Simulation summary

Li2Mn2OTe2 (I4/mmm) / a study of an altermagnet's splitting in HSE06 (with r²SCAN's k-mesh correction) / mean altermagnetic splitting in HSE06: 0.417 eV
Li2BaO2 (P-3m1) / r2SCAN meta-GGA / density: 4.41 g/cm³ / cohesive energy: 4.34 eV/atom
CaMnO3 (R-3c), double counting: following, kelvin: 600 / PBEsol+DMFT at 600 K / magnetic ions' share of the states at the poorer edge of the gap by DMFT, taken as 0 if there is no gap or a wide band sets it: 65 %
K2VBr2Cl4 (I4/m) / r²SCAN+U / density: 2.86 g/cm³ / energy above competing phases: 13 meV/atom